Simulation summary

DFT-PBEsol run on Nb2VMoO6 [R3] (remark: doubtful: the cell and its end members may not have kept one structure) finished: energy of mixing from V3MoO6 and Nb3MoO6 in the R3 structure = -20.47 meV/atom